Calculated properties

| crystal | symmetry | system | method | remark | result |
|---|---|---|---|---|---|
| (110) LiY6Ni2 surface | Immm | spin-paired calculation | DFT-PBEsol | - | surface energy 0.9 J/m² |
| (001) RaZr2O5 surface | C2/m | - | DFT-r2SCAN | may be polar | surface energy 1.5 J/m² |
| Pd2Al13 | P-1 | - | r2SCAN, from the optical spectrum | - | plasma energy of the free electrons 6.65 eV |
| Bi2O2(SO4) | P21/c | - | DFT-HSE06 | - | calculated band gap 4.5 eV |